Calculated properties

According to r2SCAN, the GaHf4C3 (10-12) surface (space group P3m1, No. 156) has a surface energy of 1.9 J/m².
According to PBE, OsWB8 (space group Pmma, No. 51) has a magnetic moment of 0.0 μB per atom.